Calculated properties

Crystal & Space group & System & Functional & DFT-PBEsol per-axis ⟨u²⟩^(1/2) of Sr at T = 298 K [Å] \\
\hline
SrHfO3 & Pnma & element: Sr & PBEsol, harmonic & 0.086 \\